r²SCAN on r²SCAN+rVV10 geometries gives a surface Si atom (bonded to 3 Si, and to Cl of the adsorbate; 0.3 Å below the adsorbate-free surface's top heavy atom) beside the adsorbed product of the step MoO2Cl2 → MoO2Cl* + Cl* on unpassivated silicon (100) in the p(2×2) tilted-dimer structure (coverage 0.85 per nm²) (remark: the product may have lower forms) a Bader charge on Si in the ground state of 0.65 e.
r²SCAN on r²SCAN+rVV10 geometries predicts that a surface Si atom (bonded to 3 O and C; 1.7 Å below the surface's top heavy atom; one of 4 alike) of α-cristobalite SiO2(101) with 4.9 Si-CH3 per nm² has a Bader charge on Si in the ground state of 3.13 e and a final-state Bader charge of Si, including the core-hole charge of 3.03 e.